| crystal | symmetry | system | functional | remark | result |
|---|---|---|---|---|---|
| the reaction CH3C(CH)NH2* → CH3C(CH)NH* + H* on Si-terminated CoSi2(111) | - | - | harmonic transition-state theory on optB88-vdW//rev-vdW-DF2 | the same calculation in rev-vdW-DF2 missed its lab check on barriers | lg(k<sub>fwd</sub>/s⁻¹) at 200 °C 4.7; lg(k<sub>fwd</sub>/s⁻¹) at 300 °C 6.0; lg(k<sub>fwd</sub>/s⁻¹) at 400 °C 6.9; log10 of the site-normalized backward rate constant in s⁻¹ at unit coverages, 300 °C 0.6 |
| isolated Mo⁰–Cs⁰ atom pair | - | pair energy minus the sum of the isolated-atom energies, lowest state found | scalar-relativistic MP2 | not checked against measurements | interaction energy at a separation of 1.4 Å 56.32 eV; interaction energy at a separation of 1.5 Å 37.72 eV; interaction energy at a separation of 1.6 Å 25.20 eV; interaction energy at a separation of 1.8 Å 10.97 eV; interaction energy at a separation of 2.2 Å 2.562 eV |
| fluorinated α-Al2O3(1-102), with 8.2 terminal F and 8.2 bridging F per nm² | - | recoil ejection of F from the surface, F recoil perpendicular to and away from the surface, site 0.01 Å below the outermost atom, 1 F–Al surface bond, cell area 1.22 nm², 0 K | PBEsol on r2SCAN geometries | not checked against measurements | unrelaxed removal energy of neutral F (all atoms fixed) 7.15 eV |
| threefold-coordinated Si atom (Si_3≡Si•) near the interface of HfO<sub>2</sub>/SiO<sub>2</sub> on Si(001) | - | 0.6 Å into the Si from interface 4, the lower (001) face of Si against SiO2, total charge 0, reaction: Si-H → bare Si + H on a nearby anion | HSE06 hybrid DFT | one path at one site in one model; this method missed its lab check | E<sub>a</sub>,fwd 2.22 eV |
| gas-phase dissociation MgCl(OSiMe3) → MgCl + OSiMe3 | - | - | r2SCAN-D4//ωB97X-D3(BJ) | not checked against measurements | bond strength (BDE, 0 K) 4.68 eV |
| bixbyite In2O3 | Ia-3 | Se on O's site, neutral | DFT (PBEsol) | - | distance between Se and its nearest In neighbour 2.42 Å; spring constant for stretching between selenium and the closest indium atom 11.5 eV/Å²; Se–In distance (2nd to 3rd nearest In atoms) 2.50 Å; radial force constant k<sub>r</sub> between Se and each of the 2nd to 3rd closest neighbouring In atoms 8.5 eV/Å²; Se–In distance (4th nearest In atom) 2.57 Å; Se–In stretching force constant for the 4th nearest In atom 6.2 eV/Å² |
| a-InGaZnO<sub>4</sub> obtained at a quenching rate of 3 K ps⁻¹ | - | Zn atom (bonded to 4 O at 1.90 to 2.05 Å), defect-free, melt-quenched sample 1 | r2SCAN meta-GGA | such values missed their lab check; a learned potential made the glass | ⁶⁷Zn NMR quadrupolar coupling parameter C_Q 27.3 MHz; asymmetry parameter η of the electric field gradient tensor 0.89 |
| H<sub>2</sub>O<sub>2</sub>-driven Ge–Si bond oxidation involving H<sub>3</sub>O⁺ in aqueous medium for a cluster mimicking SiGe (GeH<sub>2</sub>(SiH<sub>3</sub>)-SiH<sub>3</sub>) | - | 3 additional explicit water molecules, 1 M preassociated etchant, single-step oxidation | PBE0-D3(BJ)/SMD//B3LYP-D4 | this method missed its lab check; ωB97M-V's barriers for Ge and SiGe are far above those from measured etch rates | activation free energy at 25 °C (largest rise from the reactants or any earlier minimum) 121.3 kJ/mol; log10(k<sub>Eyring</sub>/s⁻¹) per bond at 25 °C with 1 mol/L pre-associated etchant -8.5 |
| homogeneous gas reaction in which SiCl<sub>4</sub> and AlI<sub>3</sub> swap ligands to yield SiCl<sub>3</sub>I and AlClI<sub>2</sub> | - | - | transition-state theory with Eckart tunneling on ωB97M-V//ωB97X-D3(BJ) | not checked against measurements | log10 of the high-pressure-limit rate constant (cm³ molecule⁻¹ s⁻¹) at 100 °C -25.7; log10 of the high-pressure-limit rate constant (cm³ molecule⁻¹ s⁻¹) at 200 °C -23.5; log10 of the high-pressure-limit rate constant (cm³ molecule⁻¹ s⁻¹) at 300 °C -22.0; log10 of the high-pressure-limit rate constant (cm³ molecule⁻¹ s⁻¹) at 400 °C -20.9 |
| diamond-cubic germanium | Fd-3m, no. 227 | Bi<sub>Ge</sub>-V<sub>Ge</sub> pair, total magnetic moment 1 μB for q = -2 and 0 μB for q = -3 | HISS | other motions may carry the capture; the carrier moves to other atoms on the way, and a lower barrier may exist; such barriers missed their lab check, and real ones can be far lower | hole capture barrier from Marcus theory (initial charge state -3) 1.22 eV |
| amorphous InGaZnO_x (In/Ga/Zn molar ratio 1/1/2) | - | Zn atom (bonded to 4 O at 1.90 to 2.10 Å), defect-free, melt-quenched sample 1 | LAK on r2SCAN geometries | such values missed their lab check; a learned potential made the glass | ⁶⁷Zn NMR quadrupolar coupling parameter C_Q 22.3 MHz |
| cubic ruthenium metal | Fm-3m, no. 225 | Mn on Ru's site at the intrinsic stacking fault on (111) | r2SCAN meta-GGA | this method missed its lab check | change in fault energy per 1% of sites, estimated for a dilute random solid solution 9.2 mJ/m² |
| amorphous Si3N4 with 4.3 NH2 and 4.3 NH per nm² | - | reaction [C2H3O2]* + Mo(cht)(CO)3 → [C2H3O2]Mo(cht)(CO)2* + CO (Mo(cht)(CO)3 = tricarbonyl(cycloheptatriene)molybdenum) at a full inhibitor layer of acetic acid (bound by AcOH + NH2* → C2H3O2* + NH3; 4.3 per nm²), 1.16 nm² cell, gas at 10 Pa | transition-state theory on optB88-vdW//r2SCAN+rVV10 | not checked against measurements; its edge-sharing tetrahedra may be unusually reactive; one patch of a glass that a learned potential made; the slab has a lower form; with estimated vibrations | Arrhenius-form activation energy for release of the gaseous product from the surface at 250 °C 0.21 eV; log10 of the first-order rate constant for desorption of the gaseous product in s⁻¹ at 250 °C 12.6 |
| SiMe3Cl adsorbed on bare Si(100), with buckled dimers (p(2×2)) | - | molecularly adsorbed at 0.85 per nm² | rev-vdW-DF2//r2SCAN+rVV10 | the same calculation in r2SCAN+rVV10 missed its lab check; at best metastable, as a reacted form is lower in r2SCAN+rVV10 | ΔE<sub>ads</sub> (negative means binding) -0.65 eV |
| gas-phase silylation Al(CH3CH(CH3)O)(CH3)2 + SiH4 → Al(CH3CH(CH3)O)(SiH3)(CH3) + CH4 | - | - | transition-state theory with Eckart tunneling on PW6B95-D3(BJ)//ωB97X-D3(BJ) | not checked against measurements | log10 of the high-pressure-limit rate constant (cm³ molecule⁻¹ s⁻¹) at 100 °C -33.1; log10 of the high-pressure-limit rate constant (cm³ molecule⁻¹ s⁻¹) at 200 °C -29.1; log10 of the high-pressure-limit rate constant (cm³ molecule⁻¹ s⁻¹) at 300 °C -26.4; log10 of the high-pressure-limit rate constant (cm³ molecule⁻¹ s⁻¹) at 400 °C -24.4 |
| gas-phase dissociation BMe2(OH) → BMe(OH) + CH3 | - | - | CCSD(T)//ωB97X-D3(BJ) | not checked against measurements | bond strength (BDE, 0 K) 4.38 eV |
| CO adsorbed on the silicon-terminated (021) face of the C49 polymorph of TiSi<sub>2</sub> (a axis shortest, b axis longest) | - | - | detailed balance with unit sticking on optB88-vdW//rev-vdW-DF2 | the same calculation in rev-vdW-DF2 missed its lab check on binding energies | log10(k<sub>d</sub>/s⁻¹) for desorption at 200 °C 4.8; log10(k<sub>d</sub>/s⁻¹) for desorption at 300 °C 6.7; log10(k<sub>d</sub>/s⁻¹) for desorption at 400 °C 8.0 |
| Zn impurity at the bcc Mo Σ9 (221)[1-10] symmetric tilt GB | - | Mo-site substitution, solute areal density 3.36 nm⁻² | LAK + Landauer transport | the same calculation in r2SCAN missed its lab check on pure metals' clean boundaries; may not be converged | solute-induced increase in specific grain boundary resistance 0.207 fΩ m²; ASR (area-specific resistance) 1.15 fΩ m²; mean reflection coefficient for electrons 57.0 %; Landauer conductance per unit cross-sectional area 0.4949 ×10¹⁵ S/m² |
| α-cristobalite SiO<sub>2</sub>(101) slab with single (Q3) silanols at a coverage of 4.9 nm⁻² | - | Ru atom (in C2HO3Ru; bonded to 2 C and O, and to 2 O of the surface) of the adsorbed product of the step O-Ru(C5H5)(CO)2* + H2O → O-Ru(OH)(CO)2* + CpH (earlier: RuCpEt(CO)2 binds at O-H and loses Et as C2H6), adsorbate coverage of 0.61 per nm² | r2SCAN ΔSCF on r2SCAN+rVV10 geometries | not checked against measurements; the product may have lower forms; less sure for a transition metal in a compound | core-level Ru 3d5/2 binding-energy shift (relative to Ru bonded to 8 C in gaseous RuCpEt(CO)2) 2.20 eV; initial-state part of the Ru 3d5/2 shift (relative to Ru bonded to 8 C in gaseous RuCpEt(CO)2) 2.24 eV; final-state (screening) part of the Ru 3d5/2 shift (relative to Ru bonded to 8 C in gaseous RuCpEt(CO)2) -0.04 eV |
| free-standing HfO<sub>2</sub> slab (parent phase: polar orthorhombic Pca21, orientation: (101), cation layers: 8) | - | [001] polar axis, 1×2 in-plane cell, 1 OH⁻ per 73 Å² cell bound to the positive side, each balanced by one H⁺ bound to the negative side | LDA on r2SCAN+rVV10 geometries | not checked against measurements; sensitive to the arrangement of H | ΔE<sub>vac</sub> (P+ surface minus P− surface) -0.87 eV |
| wurtzite gallium(III) nitride | - | Fe<sub>Ga</sub>, charge 0, spin 5/2, about C3v symmetry, nucleus: Ga with 4 N at 1.95 to 1.96 Å, 5.18 Å from the atom with the most spin | HSE06 hybrid DFT | the isotropic part lacks core polarization | ⁶⁹Ga A-tensor eigenvalue of least magnitude -0.54 MHz; ⁶⁹Ga A-tensor eigenvalue of intermediate magnitude -0.86 MHz; largest-magnitude principal value of the ⁶⁹Ga hyperfine tensor -0.86 MHz |
| tetragonal copper dialuminide | I4/mcm, no. 140 | Mo diffusing by the vacancy mechanism, Al sublattice, paired with V_Al, rich limits at the elemental references or the onset of spontaneous vacancy formation, other compounds not considered | RPBE on r2SCAN geometries | the same calculation in r2SCAN missed its lab check; diffusion in real samples may be far faster | diffusion activation energy at the equilibrium vacancy concentration under Cu-rich conditions 1.87 eV; diffusion activation energy at the equilibrium vacancy concentration under Al-rich conditions 2.10 eV |
| wz-AlN:Mg,Ta with 16.7% Mg and 8.33% Ta as percentages of all cation sites | - | (0001) film, -2% epitaxial strain, one Al<sub>36</sub>Mg<sub>8</sub>Ta<sub>4</sub>N<sub>48</sub> SQS supercell, single-domain state | DFT (PBEsol) | the same calculation in r2SCAN+rVV10 missed its lab check | clamped-film piezoelectric coefficient d<sub>33</sub>,f along the film normal 4.47 pm/V |
| pair of bare W(110) and, as its reference, amorphous HfO<sub>2</sub> with 6.7 OH/nm² | - | initial uptake of tetrakis(dimethylamido)hafnium after the inhibitor trimethoxy(phenyl)silane (100 Pa; a layer with a one-molecule gap in each cell wherever it stays), p<sub>precursor</sub> = 10 Pa | transition-state theory on r2SCAN+rVV10 (no better than guessing on published processes) | this method missed its lab check on sticking probabilities; first steps on ideal surfaces, not a film's selectivity; one patch of a glass that a learned potential made; the limits are for a further step that takes 1 s or no time; this approach missed its lab check on selectivity; uptake on HfO2 is rough; uptake on W(110) may be too high | lower bound on log10(r<sub>uptake</sub> on W(110) / r<sub>uptake</sub> on HfO<sub>2</sub>) at 150 °C 7.2; lower bound on log10(r<sub>uptake</sub> on W(110) / r<sub>uptake</sub> on HfO<sub>2</sub>) at 250 °C 8.0; upper limit of log10 of the uptake rate on W(110) over that on HfO<sub>2</sub> at 150 °C 9.8; upper limit of log10 of the uptake rate on W(110) over that on HfO<sub>2</sub> at 250 °C 9.6 |